Calculated properties

Formula & Space group & Case & Functional & Remark & Result \\
\hline
bare monoclinic HfO$_{2}$(001) substrate & - & ordered monolayer of the alcohol C10H5F17O (R-OH → RO* + H*, R = 1H,1H,2H,2H-perfluorodecyl, H* on a surface anion), 2.53 molecules/nm², 2 per cell & rev-vdW-DF2 & this kind of calculation missed its lab check & monolayer thickness d between the uppermost atoms of the uncoated substrate and of the molecules, neglecting H 9.9 Å \\
[Ru(C$_{3}$H$_{4}$N$_{2}$)$_{2}$(OH)(H$_{2}$O)$_{3}$]²⁺(aq) & - & octahedral, doublet, ligand bound by 2 ring N, protonated at ring N ×2; ligand, in any protonation state: imidazole & ωB97M-V/SMD//B3LYP-D4 with 12 explicit outer waters & - & total intrinsic atomic orbital (IAO) charge on the outer waters 0.43 e \\
zirconium nitride & Fm$\bar{3}$m & N-site Cd (CdN) & r2SCAN & not checked against measurements & E$_{sol}$(Cd) vs. bulk Cd and N$_{2}$ 9.86 eV \\
commensurately strained Al$_{0.25}$Ga$_{0.75}$N on (0001) GaN & - & Al atom (bonded to 1 H at 1.76 Å and 4 N at 1.93 to 2.00 Å; bonded to the added H; 1.6 Å into the Al0.25Ga0.75N from the interface at the Ga face (0001) of GaN) at interstitial H (charge -1; 2.3 Å into the Al0.25Ga0.75N from the interface at the Ga face (0001) of GaN) in a stack & PBEsol ΔSCF on HSE06 geometries & atoms' shifts narrowly missed their lab check; one small model of the interface; the alloy is an ordered stand-in; the frozen core made Al's shifts 12% off in test molecules & Al 2p CLS vs. the same atom with the defect absent -0.62 eV; contribution of initial-state effects to the aluminum 2p XPS shift compared with the same atom without the defect -0.53 eV; final-state relaxation contribution to the Al 2p BE shift vs. the same atom with no defect -0.09 eV \\